Computed values

At the r2SCAN+rVV10 level, La- and Nb-codoped o-HfO₂ (Pca2₁), La at 6.25% and Nb at 6.25% of the cation sublattice ((001) film at 0% biaxial strain, one quasi-random Hf28La2Nb2O64 cell, single domain, axis 1 the long one and 3 along the polarization as counted from fluorite) shows a clamped-ion piezoelectric coefficient e33 of 0.63 C/m², an internal-strain term of e33 of -2.23 C/m² and a clamped-ion elastic constant C33 of 442 GPa. At the PBE0-D3(BJ)/SMD//B3LYP-D4 level, the aqueous cleavage of the Si-Ge bond of Si(GeH3)2(OH)-GeH3 (a cluster model of SiGe) by HF (3 further explicit waters, etchant at 1 mol/L, associative path) (remark: this method missed its lab check; the change with temperature is unreliable; ωB97M-V's barriers for Ge and SiGe are far above those from measured etch rates) shows a log10(k_Eyring/s⁻¹) per bond at 80 °C with 1 mol/L etchant of -0.2. According to ωB97M-V//ωB97X-D3(BJ), gaseous CClBrI (name: bromochloroiodomethyl radical) (remark: not checked against measurements) has an ionisation energy (vertical) of 7.97 eV, an EA (vertical) of 1.09 eV, an adiabatic electron affinity of 2.23 eV and a VDE of the anion of 3.17 eV. At the HSE06 (relaxed in HSE06) + transition-state theory with r2SCAN prefactors level, interstitial H in a non-crystalline In-Ga-Zn mixed oxide (In:Ga:Zn = 2:2:1 by moles of metal) (mean over sites) (remark: a learned potential made the glass; not checked against measurements; only 11 of 32 sites gave a value; in r2SCAN it would probably ionise first at some sites; a larger cell would probably lower r2SCAN's barrier at most sites) shows a log10 of the hop rate (s⁻¹) for the lowest-barrier jump of metal-bound H to form a hydroxyl, charge state -1, 100 °C of -1.7, a log10 of the hop rate (s⁻¹) for the lowest-barrier jump of metal-bound H to form a hydroxyl, charge state -1, 250 °C of 2.6 and a log10 of the hop rate (s⁻¹) for the lowest-barrier jump of metal-bound H to form a hydroxyl, charge state -1, 400 °C of 5.0. According to LAK on r2SCAN geometries, a Ga atom (neighbours O at 1.84, 1.91 and 1.96 Å; H at 1.56 Å; nearest metal Zn at 3.02 Å; 1.56 Å from the defect) at interstitial H (charge -1; as H on metal; nearest metals Ga at 1.6 Å, Zn at 2.5 Å, Zn at 2.8 Å, Ga at 3.1 Å and Ga at 3.2 Å) in amorphous InGaZnO4 (cooled at 270 K/ps) (remark: such values missed their lab check; a learned potential made the glass; usually not the lowest form at this charge) has a nuclear quadrupole coupling constant C_Q of ⁷¹Ga of -29.4 MHz and an asymmetry ηQ of the quadrupole coupling tensor of 0.18. According to ωB97X-D3(BJ), the product complex for the gas-phase ligand-exchange reaction WCl₆ + Zn(C₂H₅)₂ → W(C₂H₅)Cl₅ + Zn(C₂H₅)Cl (singlet) has a W–Cl separation for the bond that undergoes scission in the reaction of 4.69 Å, a W-Cl MBO (bond broken on reaction) of 0.00, a Zn–C separation for the bond that undergoes scission in the reaction of 3.92 Å, a Zn-C MBO (bond broken on reaction) of 0.00, a separation of the tungsten and carbon atoms between which the reaction forms a bond of 2.14 Å and a Mayer bond order of the W–C bond formed in the reaction of 1.01. According to HISS, substitutional N at the O site in a-InGaZnO with In:Ga:Zn = 1:4:1 (at an O site originally bonded to Ga at 1.83 Å, Ga at 1.87 Å, Ga at 1.97 Å) (remark: a learned potential made the glass; not checked against measurements, and a related check on crystals missed; a single hole may be bound too weakly; one site in one model) has a correlation energy U of -0.04 eV. According to r2SCAN+rVV10, polar orthorhombic (Pca21) ZrO₂ ((111) film at -2% biaxial strain, single domain, axis 1 the long one and 3 along the polarization as counted from fluorite) (remark: not checked against measurements) has a clamped-film piezoelectric coefficient d33,f along the film normal of -3.53 pm/V. At the HSE06 on r2SCAN geometries level, an In atom (neighbours O at 2.13, 2.13, 2.14, 2.17 and 2.22 Å; nearest metal In at 3.19 Å; 2.17 Å from the defect) at an O vacancy (charge +1; the missing O was bonded to 3 In; nearest metals In at 1.9 Å, In at 2.1 Å, In at 2.2 Å, Zn at 3.5 Å and Zn at 3.6 Å) in amorphous indium-zinc oxide (2:1 In:Zn) (remark: a learned potential made the glass; the structure isn't a minimum in HSE06; it may ionize in a larger cell; this form is never the stable one in HSE06) shows an atomic s spin population ρs in the PAW sphere of 0.011 electrons, a p spin population ρp inside the atom's PAW sphere of 0.007 electrons and an atomic d spin population ρd within the PAW radius of 0.004 electrons. According to scalar-relativistic r2SCAN, an isolated pair of neutral Ru and Ir atoms (lowest electronic state found) has a highest occupied molecular orbital energy at a separation of 0.9 Å of -3.89 eV, a highest occupied molecular orbital energy at a separation of 1 Å of -4.38 eV, a highest occupied molecular orbital energy at a separation of 1.1 Å of -3.50 eV, a highest occupied molecular orbital energy at a separation of 1.2 Å of -3.77 eV, a highest occupied molecular orbital energy at a separation of 1.3 Å of -3.80 eV and a highest occupied molecular orbital energy at a separation of 1.4 Å of -3.84 eV. At the ωB97M-V//ωB97X-D3(BJ) level, gaseous SnH(OMe)3 (name: hydridotrimethoxotin) shows an O 2p character of the orbital vacated on vertical ionization of 77 %, a H 1s character of the orbital vacated on vertical ionization of 14 %, a C 2p character of the orbital vacated on vertical ionization of 6 % and a root-mean-square radius of the orbital emptied on vertical ionisation of 2.0 Å. According to r2SCAN + Landauer transport, the Co-doped (202̄1)[12̄10] symmetric tilt grain boundary in hcp Ru (substituting for Ru, 1.39 solute atoms per nm²) (remark: this method missed its lab check on pure metals' clean boundaries; what a magnetic solute adds depends strongly on the functional; the functionals differ on the solute's moment; may not be converged) has an increase in resistance-area product over the clean boundary of 0.024 fΩ m², a specific resistance of 0.490 fΩ m², a ⟨R⟩, average electron reflection probability of 42.4 % and a ballistic Landauer conductance per unit area of 0.8650 ×10¹⁵ S/m². According to RPBE//rev-vdW-DF2, the reaction Si(CH3)(OCH(CH2N(CH3)2)(CH3))* → SiOCH(CH2N(CH3)2)(CH3)* + CH3* on Ni(111) (remark: not checked against measurements) has a ΔE of reaction with adsorbates at infinite separation of 0.37 eV. At the DFT-PBEsol level, antipolar orthorhombic (Pbca) ZrO2 with Yb on 6.25% of the cation sites and compensating vacancies on 1.56% of the O sites (stress-free, one quasi-random Zr30Yb2O63 cell) (remark: not checked against measurements) shows a min(apc, bpc, cpc) of 5.035 Å, an intermediate pseudo-cubic cell parameter of 5.096 Å and a longest pseudocubic lattice parameter of 5.255 Å. According to PBEsol on r2SCAN geometries, Na interstitial in amorphous SiBCN with an H content of 8% (Fermi level at mid-gap) (remark: not checked against measurements; the glass is a bond-switching model; the guest binds to a flaw of the glass in some cells) has a most stable charge state of 1 e. At the transition-state theory on optB88-vdW//r2SCAN+rVV10 level, the reaction O-H* + RuO4 → O-RuO3(OH)* at a full inhibitor layer of methanesulfonic acid (bound by MeSO3H + OH* → CH3SO3* + H2O; 3.4 per nm²), less one molecule per cell, on amorphous SiO2 with 4.1 OH per nm² (1.45 nm² cell, gas at 10 Pa) (remark: not checked against measurements; one patch of a glass that a learned potential made; the product can fall back, so it assumes a further step that takes 1 s; the slab has a lower form; with estimated vibrations) shows a log10 of the site-normalized net reaction rate in s⁻¹ at 150 °C, with competing channels neglected of -19.1, a log10 of the site-normalized net reaction rate in s⁻¹ at 250 °C, with competing channels neglected of -17.8 and a log10 of the site-normalized net reaction rate in s⁻¹ at 350 °C, with competing channels neglected of -16.9.